Calculated properties

* Al3Ti [No. 139], free-standing (112) nanofilm (thickness 2.28 nm), D022 structure, 10 atomic layers: DFT-r2SCAN (remark: not checked against measurements; magnetic here, unlike the bulk, perhaps spuriously) excess energy with respect to bulk at 0 K 0.139 eV per atom, excess energy per unit nominal surface area at 0 K 1.62 J/m2